## HfZrO4 [#14]
r²SCAN results
u_rms(Hf) along a at 298 K: 0.061 Å
b-axis RMS displacement of Hf at 298 K: 0.065 Å
rms displacement of Hf along c at 298 K: 0.061 Å
u_rms(Zr) along a at 298 K: 0.064 Å
b-axis RMS displacement of Zr at 298 K: 0.068 Å
rms displacement of Zr along c at 298 K: 0.064 Å

## Sr2Ga2O5 [#61]
r²SCAN results
u_rms(Sr) along a at 298 K: 0.080 Å
b-axis RMS displacement of Sr at 298 K: 0.099 Å
rms displacement of Sr along c at 298 K: 0.080 Å
u_rms(Ga) along a at 298 K: 0.077 Å
b-axis RMS displacement of Ga at 298 K: 0.070 Å
rms displacement of Ga along c at 298 K: 0.074 Å

## MnSc2HfS6 [R3]
r²SCAN results
rms displacement of Mn along c at 298 K: 0.112 Å
rms thermal displacement of Mn atoms normal to the c axis at 298 K: 0.106 Å
rms displacement of Sc along c at 298 K: 0.089 Å
rms thermal displacement of Sc atoms normal to the c axis at 298 K: 0.090 Å
rms displacement of Hf along c at 298 K: 0.082 Å
rms thermal displacement of Hf atoms normal to the c axis at 298 K: 0.085 Å

## Ta2C [#62]
r²SCAN results
u_rms(Ta) along a at 298 K: 0.046 Å
b-axis RMS displacement of Ta at 298 K: 0.049 Å
rms displacement of Ta along c at 298 K: 0.046 Å
u_rms(C) along a at 298 K: 0.056 Å
b-axis RMS displacement of C at 298 K: 0.056 Å
rms displacement of C along c at 298 K: 0.059 Å

## Ni3PtO2(BO3)2 [#12]
r2SCAN+U results
u_rms(B) along a at 298 K: 0.065 Å
b-axis RMS displacement of B at 298 K: 0.071 Å
rms displacement of B along c at 298 K: 0.060 Å
u_rms(O) along a at 298 K: 0.068 Å
b-axis RMS displacement of O at 298 K: 0.078 Å
rms displacement of O along c at 298 K: 0.064 Å

## Ba2AgPtO6 [#87]
r²SCAN results
rms displacement of O along c at 298 K: 0.119 Å
rms thermal displacement of O atoms normal to the c axis at 298 K: 0.111 Å

## M-type LuTaO4 [#15]
r²SCAN results
u_rms(Lu) along a at 298 K: 0.063 Å
b-axis RMS displacement of Lu at 298 K: 0.062 Å
rms displacement of Lu along c at 298 K: 0.064 Å
u_rms(Ta) along a at 298 K: 0.057 Å
b-axis RMS displacement of Ta at 298 K: 0.060 Å
rms displacement of Ta along c at 298 K: 0.052 Å

## LiUNbO6 [#14]
r²SCAN results
u_rms(Li) along a at 298 K: 0.140 Å
b-axis RMS displacement of Li at 298 K: 0.135 Å
rms displacement of Li along c at 298 K: 0.152 Å
u_rms(U) along a at 298 K: 0.069 Å
b-axis RMS displacement of U at 298 K: 0.059 Å
rms displacement of U along c at 298 K: 0.060 Å

## PdTiTeO6 [#163]
r²SCAN results
rms displacement of O along c at 298 K: 0.081 Å
rms thermal displacement of O atoms normal to the c axis at 298 K: 0.076 Å

## DyBi2O4I [#123]
r²SCAN results
rms displacement of Dy along c at 298 K: 0.089 Å
rms thermal displacement of Dy atoms normal to the c axis at 298 K: 0.071 Å
rms displacement of Bi along c at 298 K: 0.078 Å
rms thermal displacement of Bi atoms normal to the c axis at 298 K: 0.074 Å
rms displacement of O along c at 298 K: 0.095 Å
rms thermal displacement of O atoms normal to the c axis at 298 K: 0.080 Å

## Ca2Zr3O8 [#12]
r²SCAN results
u_rms(Ca) along a at 298 K: 0.078 Å
b-axis RMS displacement of Ca at 298 K: 0.082 Å
rms displacement of Ca along c at 298 K: 0.087 Å
u_rms(Zr) along a at 298 K: 0.079 Å
b-axis RMS displacement of Zr at 298 K: 0.067 Å
rms displacement of Zr along c at 298 K: 0.067 Å

## CuCdVO4 [#63]
r²SCAN results
u_rms(Cu) along a at 298 K: 0.217 Å
b-axis RMS displacement of Cu at 298 K: 0.148 Å
rms displacement of Cu along c at 298 K: 0.088 Å
u_rms(Cd) along a at 298 K: 0.091 Å
b-axis RMS displacement of Cd at 298 K: 0.101 Å
rms displacement of Cd along c at 298 K: 0.080 Å

## CaVSi2O6 [#15]
r2SCAN+U results
u_rms(Ca) along a at 298 K: 0.101 Å
b-axis RMS displacement of Ca at 298 K: 0.078 Å
rms displacement of Ca along c at 298 K: 0.085 Å
u_rms(V) along a at 298 K: 0.063 Å
b-axis RMS displacement of V at 298 K: 0.064 Å
rms displacement of V along c at 298 K: 0.067 Å

## Ba6TeS4 [#63]
r2SCAN+rVV10 results
u_rms(S) along a at 298 K: 0.105 Å
b-axis RMS displacement of S at 298 K: 0.113 Å
rms displacement of S along c at 298 K: 0.115 Å

## C2HN3 [#36]
r²SCAN results
u_rms(C) along a at 298 K: 0.049 Å
b-axis RMS displacement of C at 298 K: 0.048 Å
rms displacement of C along c at 298 K: 0.046 Å
u_rms(H) along a at 298 K: 0.110 Å
b-axis RMS displacement of H at 298 K: 0.157 Å
rms displacement of H along c at 298 K: 0.108 Å

## Mg5ZnO6 [#12]
r²SCAN results
u_rms(Mg) along a at 298 K: 0.064 Å
b-axis RMS displacement of Mg at 298 K: 0.064 Å
rms displacement of Mg along c at 298 K: 0.064 Å
u_rms(Zn) along a at 298 K: 0.068 Å
b-axis RMS displacement of Zn at 298 K: 0.067 Å
rms displacement of Zn along c at 298 K: 0.067 Å

## SrYAgSe3 [#11]
r2SCAN+rVV10 results
u_rms(Ag) along a at 298 K: 0.151 Å
b-axis RMS displacement of Ag at 298 K: 0.122 Å
rms displacement of Ag along c at 298 K: 0.116 Å
u_rms(Sr) along a at 298 K: 0.106 Å
b-axis RMS displacement of Sr at 298 K: 0.093 Å
rms displacement of Sr along c at 298 K: 0.114 Å

## SrRhF6 [#2]
r²SCAN results
u_rms(F) along a at 298 K: 0.116 Å
b-axis RMS displacement of F at 298 K: 0.121 Å
rms displacement of F along c at 298 K: 0.122 Å

## MgPtTeO6 [P42nm]
r²SCAN results
rms displacement of O along c at 298 K: 0.060 Å
rms thermal displacement of O atoms normal to the c axis at 298 K: 0.080 Å

## CdZnTe2 [#122]
r2SCAN+rVV10 results
rms displacement of Cd along c at 298 K: 0.146 Å
rms thermal displacement of Cd atoms normal to the c axis at 298 K: 0.140 Å
rms displacement of Zn along c at 298 K: 0.130 Å
rms thermal displacement of Zn atoms normal to the c axis at 298 K: 0.133 Å
rms displacement of Te along c at 298 K: 0.117 Å
rms thermal displacement of Te atoms normal to the c axis at 298 K: 0.117 Å

## Bi3CoO7 [Ama2]
r2SCAN+U results
u_rms(Bi) along a at 298 K: 0.074 Å
b-axis RMS displacement of Bi at 298 K: 0.078 Å
rms displacement of Bi along c at 298 K: 0.073 Å
u_rms(Co) along a at 298 K: 0.065 Å
b-axis RMS displacement of Co at 298 K: 0.061 Å
rms displacement of Co along c at 298 K: 0.065 Å

## Y2MnSnO6 [R3]
r2SCAN+U results
rms displacement of O along c at 298 K: 0.087 Å
rms thermal displacement of O atoms normal to the c axis at 298 K: 0.078 Å

## K2NaInP2 [#72]
r2SCAN+rVV10 results
u_rms(In) along a at 298 K: 0.104 Å
b-axis RMS displacement of In at 298 K: 0.113 Å
rms displacement of In along c at 298 K: 0.096 Å
u_rms(P) along a at 298 K: 0.110 Å
b-axis RMS displacement of P at 298 K: 0.117 Å
rms displacement of P along c at 298 K: 0.107 Å

## Lu4Zr3O12 [#1]
r²SCAN results
u_rms(Lu) along a at 298 K: 0.065 Å
b-axis RMS displacement of Lu at 298 K: 0.065 Å
rms displacement of Lu along c at 298 K: 0.066 Å
u_rms(Zr) along a at 298 K: 0.059 Å
b-axis RMS displacement of Zr at 298 K: 0.064 Å
rms displacement of Zr along c at 298 K: 0.063 Å